{"formula": "amorphous In-Ga oxide (In:Ga = 1:5)", "case": "O atom (bonded to 3 Ga at 1.86 to 2.20 Å), defect-free, quenched sample 8", "xc": "r²SCAN", "remark": "such values missed their lab check; a learned potential made the glass", "nuclear quadrupole coupling constant C_Q of ¹⁷O [MHz]": 3.26, "electric field gradient asymmetry parameter": 0.39}
{"formula": "a-InGaO (In:Ga = 1:1)", "case": "O atom (bonded to 2 In and 1 Ga; to 1 In and 2 Ga without the defect; 3.84 Å from the defect) at an O vacancy holding one H (charge -1; as H on metal; the missing O was bonded to 3 In and 1 Ga; nearest metals Ga at 1.9 Å, In at 2.4 Å, In at 2.6 Å, In at 2.7 Å and In at 3.1 Å)", "xc": "r²SCAN", "remark": "such values missed their lab check; a learned potential made the glass; it may ionize in a larger cell; metals trap two of the electrons, and in HSE06 such forms are almost never as stable as charge +1; includes a lasting rearrangement of the glass", "nuclear quadrupole coupling constant C_Q of ¹⁷O [MHz]": 4.90, "electric field gradient asymmetry parameter": 0.44}
{"formula": "a-InZnO (In:Zn = 1:2)", "case": "O atom (bonded to 1 In and 3 Zn at 1.96 to 2.19 Å), defect-free quenched configuration #6", "xc": "r²SCAN", "remark": "such values missed their lab check; a learned potential made the glass", "nuclear quadrupole coupling constant C_Q of ¹⁷O [MHz]": -2.02, "electric field gradient asymmetry parameter": 0.44}
{"formula": "a-GaZnO (Ga:Zn = 1:1)", "case": "O atom (bonded to 1 Ga and 3 Zn; 3.82 Å from the defect) at an O vacancy (charge +2; the missing O was bonded to 1 Ga and 2 Zn; nearest metals Zn at 1.9 Å, Ga at 2.4 Å, Zn at 2.4 Å, Ga at 2.7 Å and Zn at 2.8 Å)", "xc": "LAK on r2SCAN geometries", "remark": "such values missed their lab check; a learned potential made the glass", "nuclear quadrupole coupling constant C_Q of ¹⁷O [MHz]": -2.75}
{"formula": "a-InZnO (In:Zn = 5:1)", "case": "O atom (bonded to 4 In at 2.13 to 2.41 Å), defect-free quenched configuration #4", "xc": "r²SCAN", "remark": "such values missed their lab check; a learned potential made the glass", "nuclear quadrupole coupling constant C_Q of ¹⁷O [MHz]": -3.35, "electric field gradient asymmetry parameter": 0.17}
{"formula": "low-density amorphous structure of InGaZnO4 at 4.75 grams per cubic centimetre", "case": "O atom (neighbours Ga at 1.86 Å (which has 4 O), Ga at 1.87 Å (4 O), In at 2.17 Å (5 O); 2.55 Å from the defect) at an O vacancy (charge +2; the missing O was bonded to 3 In and 1 Ga; nearest metals In at 2.0 Å, In at 2.2 Å, Ga at 2.4 Å, In at 2.8 Å and Zn at 3.6 Å)", "xc": "HSE06 on r2SCAN geometries", "remark": "such values missed their lab check; a learned potential made the glass; includes a lasting rearrangement of the glass", "nuclear quadrupole coupling constant C_Q of ¹⁷O [MHz]": 2.83, "electric field gradient asymmetry parameter": 0.25}
{"formula": "amorphous Ga-Zn oxide (Ga:Zn = 5:1)", "case": "O atom (bonded to 2 Ga and 1 Zn; 3.07 Å from the defect) at interstitial H (charge -1; as a hydroxyl; nearest metals Zn at 2.5 Å, Ga at 2.5 Å, Ga at 2.6 Å, Ga at 2.6 Å and Ga at 2.8 Å)", "xc": "LAK on r2SCAN geometries", "remark": "such values missed their lab check; a learned potential made the glass; metals trap two of the electrons", "nuclear quadrupole coupling constant C_Q of ¹⁷O [MHz]": 4.71}
{"formula": "amorphous Ga-Zn oxide (Ga:Zn = 1:5)", "case": "O atom (bonded to 4 Zn; 3.85 Å from the defect) at interstitial H (charge -1; as H on metal; nearest metals Zn at 1.6 Å, Zn at 1.7 Å, Zn at 2.7 Å, Zn at 2.9 Å and Zn at 3.0 Å)", "xc": "LAK on r2SCAN geometries", "remark": "such values missed their lab check; a learned potential made the glass; usually not the lowest form at this charge; includes a lasting rearrangement of the glass", "nuclear quadrupole coupling constant C_Q of ¹⁷O [MHz]": -2.73}
{"formula": "amorphous In-Ga-Zn-O (In:Ga:Zn = 1:2:1)", "case": "O atom (bonded to 1 In and 2 Ga; 3.95 Å from the defect) at an O vacancy with two H 2.2 and 4.7 Å away (charge +2; as one H on metal and a hydroxyl; the missing O was bonded to 2 In, 1 Ga and 1 Zn; the metals nearest to the vacant site are Zn at 2.0 Å, Ga at 2.1 Å, In at 2.5 Å, In at 2.9 Å and Ga at 3.2 Å)", "xc": "HSE06 on r2SCAN geometries", "remark": "such values missed their lab check; a learned potential made the glass", "nuclear quadrupole coupling constant C_Q of ¹⁷O [MHz]": 5.02}
{"formula": "a-GaZnO (Ga:Zn = 2:1)", "case": "O atom (bonded to 3 Ga; 3.39 Å from the defect) at interstitial H (charge -1; as H on metal; nearest metals Ga at 1.5 Å, Ga at 2.6 Å, Ga at 2.8 Å, Ga at 3.1 Å and Zn at 3.1 Å)", "xc": "r²SCAN", "remark": "such values missed their lab check; a learned potential made the glass; usually not the lowest form at this charge; includes a lasting rearrangement of the glass", "nuclear quadrupole coupling constant C_Q of ¹⁷O [MHz]": 4.98, "electric field gradient asymmetry parameter": 0.37}
{"formula": "amorphous In-Ga-Zn oxide (In:Ga:Zn = 1:3:6)", "case": "O atom (bonded to 2 In and 2 Zn; 2.84 Å from the defect) at interstitial H (charge -1; as H on metal; nearest metals In at 1.8 Å, Zn at 1.9 Å, Zn at 2.5 Å, Zn at 3.0 Å and Zn at 3.0 Å)", "xc": "r²SCAN", "remark": "such values missed their lab check; a learned potential made the glass; usually not the lowest form at this charge", "nuclear quadrupole coupling constant C_Q of ¹⁷O [MHz]": -2.43, "electric field gradient asymmetry parameter": 0.12}
{"formula": "amorphous In-Ga-Zn oxide (In:Ga:Zn = 1:4:1)", "case": "O atom (bonded to 2 Ga and 1 Zn; 3.44 Å from the defect) at interstitial H (charge +1; as a hydroxyl; nearest metals Ga at 2.3 Å, Zn at 2.3 Å, Ga at 2.4 Å, Ga at 2.5 Å and In at 2.8 Å)", "xc": "HSE06 on r2SCAN geometries", "remark": "such values missed their lab check; a learned potential made the glass", "nuclear quadrupole coupling constant C_Q of ¹⁷O [MHz]": 6.37}